{"formula": "Ca₈Fe₃N₈", "sg": "C2/m, No. 12", "xc": "r2SCAN", "number of 3d electrons per iron atom in filled states": 6.3, "occupied Fe 3d band center relative to the Fermi level [eV]": -3.42, "number of 2p electrons per nitrogen atom in filled states": 4.6, "occupied N 2p band center relative to the Fermi level [eV]": -3.33}
{"formula": "Ti3RuS6", "sg": "R-3", "xc": "r2SCAN", "NN Ru–S separation [Å]": 2.39, "NN Ti–S separation [Å]": 2.42}
{"formula": "CoTe₆V₂", "sg": "C2/m, No. 12", "xc": "r2SCAN+rVV10", "density of states at the Fermi level with spin-orbit coupling [per eV per atom]": 0.47}
{"formula": "CuRh₃Zr₂", "sg": "P3̄m1, No. 164", "xc": "r2SCAN", "EFG Vzz (Zr) [×10²¹ V/m²]": 3.21, "electric field gradient asymmetry η at the zirconium nucleus": 0.00, "magnitude of CQ(Zr) [MHz]": 13.6, "highest ν_NQR(Zr) [MHz]": 4.09, "EFG Vzz (Cu) [×10²¹ V/m²]": -0.39, "electric field gradient asymmetry η at the copper nucleus": 0.00}
{"formula": "CMoW", "sg": "P2₁/c, No. 14", "xc": "r2SCAN", "volume-specific absorption cross-section σ_abs/V of a small sphere in H₂O (400–700 nm) [μm²/μm³]": 12, "volume-specific absorption cross-section σ_abs/V of a small sphere in H₂O (700–1350 nm) [μm²/μm³]": 4.1}
{"formula": "Cl₆PuV", "sg": "C2/m, No. 12", "xc": "r2SCAN+U+rVV10", "calculated electronic band gap [eV]": 0.0}
{"formula": "GaPdPr", "sg": "Pnma, No. 62", "xc": "r2SCAN", "number of 5d electrons per praseodymium atom in filled states": 2.2, "occupied Pr 5d band center relative to the Fermi level [eV]": -2.36, "number of 4d electrons per palladium atom in filled states": 9.2, "occupied Pd 4d band center relative to the Fermi level [eV]": -3.44, "number of 4s electrons per gallium atom in filled states": 1.2, "occupied Ga 4s band center relative to the Fermi level [eV]": -6.46}
{"formula": "Cs2LiSrBr5", "sg": "Cmc21", "xc": "r2SCAN+rVV10", "calculated direct band gap [eV]": 4.85}
{"formula": "N₅Sc₄Ta", "sg": "Immm, No. 71", "xc": "r2SCAN", "formation energy [eV per atom]": -2.0}
{"formula": "CoFe₅Pt₂", "sg": "I4/mmm, No. 139", "xc": "r2SCAN", "modulus of the Co atomic spin moment with SO coupling [μB]": 1.99, "modulus of the Pt atomic spin moment with SO coupling [μB]": 0.45, "total ms (with SOC) [μB per formula unit]": 17.72}
{"formula": "C8H15NO6", "sg": "P1", "xc": "r2SCAN+rVV10 shifted to the HSE06 gap", "energy at which direct absorption first reaches 1 per micrometre [eV]": 5.55, "calculated onset–gap separation (E_onset − E_gap) [eV]": 0.37, "energy at which direct absorption first reaches 10 per micrometre [eV]": 6.45, "absorption coefficient at 589 nm from direct transitions [per μm]": 0.00, "ideal solar cell efficiency for a 0.5 μm thick absorber with direct absorption only [%]": 0.0}
{"formula": "BHK₂O₃", "sg": "Pnma, No. 62", "xc": "r2SCAN", "me* (DOS) [m_0]": 0.55, "effective density of states for electrons at T = 300 K [cm⁻³]": 1e+19, "energy difference between the first and second conduction bands [eV]": 0.93, "hole eff. mass [m_0]": 5.7, "effective hole mass for density of states calculations [m_0]": 12, "Nv at 300 K [cm⁻³]": 9.8e+20}